First-principles data

- clean Si(111)-2×2 with adatoms, band of the antisymmetric Si-H stretch of SiH2 bonded to Cl and Si (one mode per cell) at the reacting site after the step SiH2Cl2(g) → SiH2Cl* + Cl* (at an adatom and the nearest rest atom (bare Si and bare Si)), 1.5 nm² cell: rev-vdW-DF2 (remark: the product may have lower forms) vibrational frequency in the harmonic approximation 2143 1/cm
- (101)-oriented alpha-cristobalite SiO2 with 4.9 Q3 Si-OH surface sites per nm², band of the antisymmetric C-H stretch of CH2 bonded to two C (one mode per cell) at the reacting site after the step O-H* + Ru(EtCp)(dmpd) → O-Ru(EtCp)* + Hdmpd (dmpd = 2,4-dimethylpentadienyl), 1.6 nm² cell: DFT-PBEsol (remark: such values missed their lab check in r2SCAN+rVV10; the product may have lower forms) vibrational frequency in the harmonic approximation 2964 1/cm